{"formula": "low-density amorphous InGaZnO₄ (4.75 g/cm³)", "case": "O atom (of a hydroxyl; neighbours Ga at 1.93 Å (which has 4 O), Zn at 2.18 Å (4 O); H at 0.975 Å; 0.98 Å from the defect) at interstitial H (charge +1; as a hydroxyl; nearest metals Ga at 2.4 Å, Zn at 2.5 Å, Zn at 2.7 Å, Zn at 2.7 Å and Zn at 3.2 Å), 1 eV broadening, energy scale calibrated to ZnO's measured peak", "xc": "r2SCAN with a full core hole", "remark": "not checked against measurements; a learned potential made the glass", "σ_peak (O K-edge absorption, 1st of 2 peaks) [Mb]": 1.46, "X-ray absorption cross-section σ at the 2nd of 2 O K-edge peaks [Mb]": 1.22}